Calculated properties

## Sr3Cu2Ga4 (space group C2/m), (20-1) surface, ending in half a plane of Sr over Cu
r2SCAN results
work function φ: 3.05 eV

## Nb<sub>9</sub>PdAs<sub>7</sub> (niobium palladium arsenide) (space group P-6), (21-30) surface, Nb<sub>2</sub>As termination above As
r2SCAN results
work function φ: 4.01 eV